Compound	Space group	Case	Theory	Remark	Result
tetragonal GaAgMg2S4	I-42m	-	GGA-PBEsol	-	G_VRH 19.54 GPa; Hill-averaged Young's modulus 53.21 GPa; C11 81.46 GPa; C12 58.55 GPa; C13 55.87 GPa
tetragonal GaNi7As2	I4/mmm	-	LDA	doubtful: it includes the strain energy of another functional's geometry	ΔH_f -0.27 eV atom⁻¹
Co2PdNi4	R-3m	(11-20) surface, 5.0 Å film	r²SCAN	-	magnetic moment 1.07 Bohr magnetons per atom
tetragonal Sn2GaPd9	P4/mmm	-	r²SCAN	-	ΔH_f -0.48 eV atom⁻¹
triclinic ordered Cd0.2Mg0.2Zn0.6O	P1	-	GGA-PBEsol	-	absorption edge at α = 10 μm⁻¹ 2.454 eV; reflectance (589 nm) 14.10 %; refractive index at 589 nm 2.113; optical constant k at λ = 589 nm 0.386; refractive index at 193 nm 2.017; optical constant k at λ = 193 nm 0.596
trigonal BiIrY	P31m	neutral missing Bi atom, 27-atom cell	r²SCAN	doubtful: the result may have an error that comes from the set-up or the analysis	mean outward relaxation of the nearest neighbours around the defect 0.149 Å
monoclinic MnSb4Se7	C2/m	neutral missing Sb atom (6-fold site), 36-atom cell	LDA	not the ground state; doubtful: the moment doesn't fit the electron count, so bands are partly filled on this k-mesh	net spin magnetisation per cell 12.51 μB; maximum atom-resolved spin moment 4.279 μB
monoclinic PtBa6S5	C2/m	(0 1 0) surface, 6.7 Å film	GGA-PBEsol	-	VBM depth below vacuum 3.57 eV
trigonal CoLiNa2H6	P-3m1	neutral interstitial O atom, 60-atom cell	DD-r2SCANH	-	theoretical widest band gap in the vicinity of the Fermi level 5.950 eV; theoretical E_gap (HOMO-LUMO) 5.950 eV
Zn3HgS3Te	Amm2	-	r²SCAN	-	volume 23.2 Å^3/atom
tetragonal Au2PdCr	P4/mmm	-	r²SCAN	-	N(E) within ~0.4 eV of E_F 0.616 states/eV per atom; spin polarisation of the electronic states near the Fermi level 73.26 %; maximum atom-resolved spin moment 3.888 μB
tetragonal Cu8Se	I4/mmm	-	PET-MAD-S 1.6 (machine-learned potential)	-	volume 12.4 Å^3/atom
monoclinic Mo2WTaSe8	Cm	Mo-site Bi (site 1 of 2), 1 in 4	r²SCAN	-	N(E) within ~0.4 eV of E_F 0.422 states/eV per atom
Ba2Ag6As5	I4/mmm	(101) surface, 4.5 Å film	BEEF-vdW	-	work function 3.15 eV
Mg3La2YZn6In3	F222	-	GGA-PBEsol	-	theoretical bandgap energy 0.00 eV
tetragonal Ca8As5S	I-4	neutral missing As atom (site 1 of 2), 28-atom cell	SOGGA	-	N(E) within ~0.4 eV of E_F 0.102 states/eV per atom